Simulation summary

Task: estimate the DFT (PBEsol) result for Ba$_2$ZrTiO$_6$ in P4/mmm, No. 123 (shear strain of +2.4% between the [100] and [001] directions).
Answer: strain energy 2.483 meV/atom and σ$_{shear}$ 2.425 GPa

Q: What does PET-OMat-S (machine-learned potential) give for Ti3Ta5C4 in P3m1 (-3% biaxial strain in the (0001) plane)?
A: The strain energy is 34.98 meV/atom and the average in-plane stress (σ$_{xx}$ + σ$_{yy}$)/2 (tensile > 0) is -14.50 GPa.

Task: estimate the MACE-MPA-0+D3(BJ) (machine-learned potential) result for GaAlN2 in Cm (+0.5% uniaxial strain along [010]).
Answer: strain energy 0.258 meV/atom and uniaxial stress (+ tensile, − compressive) 1.451 GPa

Task: estimate the MACE-MPA-0 (machine-learned potential) result for La$_2$Ru$_6$InSi$_3$ in Pmm2, No. 25 (uniaxially strained by +1.5% along [001]) (remark: doubtful: it relaxed to a cell whose proportions differ from the given one's by over 8%).
Answer: strain energy 0.584 meV/atom and uniaxial stress (+ tensile, − compressive) 0.708 GPa

Task: estimate the PET-MAD-S 1.6+D3(BJ) (machine-learned potential) result for AlPS4 in P-42c (+3% biaxial strain in the (001) plane).
Answer: strain energy 8.121 meV/atom and average in-plane stress (σ$_{xx}$ + σ$_{yy}$)/2 (tensile > 0) 1.782 GPa

Task: estimate the DFT (PBEsol) result for BiMn$_2$SbO$_6$ in R3, No. 146 (+2.25% equibiaxial strain in (0001)) (remark: doubtful).
Answer: strain energy 9.967 meV/atom

Q: What does r2SCAN meta-GGA give for CaSrTi2O6 in Pmm2 (-1.5% biaxial strain in the (001) plane)?
A: The strain energy is 5.030 meV/atom and the average in-plane stress (σ$_{xx}$ + σ$_{yy}$)/2 (tensile > 0) is -4.304 GPa.

Task: estimate the DFT (PBEsol) result for Ba$_3$Ti$_2$SnO$_9$ in Pmm2, No. 25 (uniaxially strained by +4.5% along [010]).
Answer: strain energy 17.07 meV/atom and uniaxial stress (+ tensile, − compressive) 9.001 GPa

Task: estimate the EAM (force field) result for Fe$_3$Co$_2$Ni in Cmmm, No. 65 (-0.75% equibiaxial strain in (010)) (remark: doubtful: it relaxed to a cell whose proportions differ from the given one's by over 8%).
Answer: strain energy 1.335 meV/atom and average in-plane stress (σ$_{xx}$ + σ$_{yy}$)/2 (tensile > 0) -2.546 GPa

Q: What does PET-MAD-S 1.6 (machine-learned potential) give for SnSiGe$_2$ in R3m, No. 160 (+1.6% uniaxial deformation along [0001], cell otherwise fixed)?
A: The strain energy is 2.396 meV/atom and the uniaxial stress (+ tensile, − compressive) is 1.895 GPa.

Task: estimate the DFT (PBEsol) result for Li4H4SeSO10 in P1, triclinic (uniaxially strained by +1% along [100], zero transverse strain).
Answer: strain energy -0.035 meV/atom and uniaxial stress (+ tensile, − compressive) 0.518 GPa

Q: What does rSCAN give for wurtzite InSb in P63mc (+3.6% biaxial strain in the (11-20) plane)?
A: The strain energy is 22.26 meV/atom and the average in-plane stress (σ$_{xx}$ + σ$_{yy}$)/2 (tensile > 0) is 2.810 GPa.

Task: estimate the DFT (PBE) result for Ca2SnO4 in Pbam (-1.5% uniaxial strain along [001]).
Answer: strain energy 1.902 meV/atom and uniaxial stress (+ tensile, − compressive) -3.047 GPa

Task: estimate the SevenNet-0+D3(BJ) (machine-learned potential) result for CdMg$_2$ZnS$_3$Se in Cm, No. 8 (-2.4% equibiaxial strain in (001)).
Answer: strain energy 4.467 meV/atom and average in-plane stress (σ$_{xx}$ + σ$_{yy}$)/2 (tensile > 0) -1.313 GPa

Q: What does DFT (PBE) give for In2ScGaO6 in R3 (-0.8% uniaxial strain along [11-20])?
A: The strain energy is 0.521 meV/atom and the uniaxial stress (+ tensile, − compressive) is -1.585 GPa.

Q: What does DFT (PBEsol) give for GeSiC2 in P3m1 (+3.6% biaxial strain in the (11-20) plane) (remark: doubtful)?
A: The strain energy is 43.09 meV/atom.

Task: estimate the GFN1-xTB (tight binding) result for h-boron nitride (+3.6% uniaxial deformation along [1-100], cell otherwise fixed).
Answer: strain energy 29.38 meV/atom and uniaxial stress (+ tensile, − compressive) 27.52 GPa

Task: estimate the MACE-MPA-0 (machine-learned potential) result for a freestanding sheet of TiSnS$_4$ (uniaxial strain ε$_{xx}$ = +3%, x ∥ shortest lattice vector).
Answer: strain energy 7.351 meV/atom and σ$_{2D}$ (uniaxial, tensile positive) 2.067 N/m

Task: estimate the HSE06 hybrid DFT result for AlGa$_2$SbAs$_2$ in P3m1, No. 156 (+3% equibiaxial strain in (10-10)) (remark: doubtful: it includes the strain energy of another functional's geometry).
Answer: strain energy 22.17 meV/atom

Q: What does optB86b-vdW give for a freestanding sheet of HfZrS$_2$Se$_2$ (under an in-plane biaxial strain of -1%)?
A: The strain energy is 2.376 meV/atom and the average in-plane stress σ$_{2D}$ (+ tensile, − compressive) is -0.931 N/m.

Q: What does DFT (PBEsol) give for Ge$_5$Si$_7$ in P3m1, No. 156 (uniaxially strained by -1% along [1-100])?
A: The strain energy is 0.973 meV/atom and the uniaxial stress (+ tensile, − compressive) is -1.302 GPa.

Task: estimate the DFT (PBE) result for CuNbO$_3$ in R-3c, No. 167 (under biaxial strain of +2% in the (0001) plane, other dimensions fixed).
Answer: strain energy 12.05 meV/atom

Task: estimate the PET-OMAD-S (machine-learned potential) result for Ag$_2$NiSn in P4/nmm, No. 129 (-4.5% equibiaxial strain in (001)).
Answer: strain energy 14.81 meV/atom and average in-plane stress (σ$_{xx}$ + σ$_{yy}$)/2 (tensile > 0) -4.019 GPa

Task: estimate the CHGNet 0.3.0 (machine-learned potential) result for gamma′-TaCo$_3$ (-0.75% equibiaxial strain in (110)).
Answer: strain energy 1.324 meV/atom and average in-plane stress (σ$_{xx}$ + σ$_{yy}$)/2 (tensile > 0) -2.389 GPa

Q: What does MACE-MPA-0 (machine-learned potential) give for titania in Pnma, No. 62 (under biaxial strain of +4.5% in the (010) plane, other dimensions fixed) (remark: doubtful)?
A: The strain energy is 52.19 meV/atom and the average in-plane stress (σ$_{xx}$ + σ$_{yy}$)/2 (tensile > 0) is 10.05 GPa.

Q: What does PET-MAD-S 1.6 (machine-learned potential) give for ScNaF4 in R-3m (+2.4% uniaxial strain along [0001])?
A: The strain energy is 1.656 meV/atom and the uniaxial stress (+ tensile, − compressive) is 1.807 GPa.

Task: estimate the GFN1-xTB (tight binding) result for InAl$_2$PAs$_2$ in Imm2, No. 44 (+1.2% equibiaxial strain in (010)).
Answer: strain energy 2.285 meV/atom and average in-plane stress (σ$_{xx}$ + σ$_{yy}$)/2 (tensile > 0) 1.310 GPa

Task: estimate the DFT (PBE) result for In$_2$AlP$_2$Sb in I-4m2, No. 119 (-0.75% equibiaxial strain in (001)).
Answer: strain energy 0.847 meV/atom and average in-plane stress (σ$_{xx}$ + σ$_{yy}$)/2 (tensile > 0) -0.643 GPa

Q: What does PET-OMAD-S+D3(BJ) (machine-learned potential) give for In2Ga3AlSb6 in P3m1 (+3% shear strain between [1-100] and [11-20])?
A: The strain energy is 2.082 meV/atom and the σ$_{shear}$ is 0.755 GPa.

Q: What does MACE-MPA-0 (machine-learned potential) give for Fe$_2$PtNi$_9$ in P4/mmm, No. 123 (+4.5% equibiaxial strain in (100))?
A: The strain energy is 30.80 meV/atom and the average in-plane stress (σ$_{xx}$ + σ$_{yy}$)/2 (tensile > 0) is 8.303 GPa.

Q: What does MACE-MPA-0 (machine-learned potential) give for Ga$_5$AlN$_5$P in P3m1, No. 156 (shear strain of +0.75% between the [1-100] and [11-20] directions)?
A: The strain energy is 0.167 meV/atom and the σ$_{shear}$ is 0.564 GPa.

Q: What does SevenNet-0 (machine-learned potential) give for tin(II) sulfide in Pnma, No. 62 (-1.6% equibiaxial strain in (010))?
A: The strain energy is 1.378 meV/atom and the average in-plane stress (σ$_{xx}$ + σ$_{yy}$)/2 (tensile > 0) is -0.547 GPa.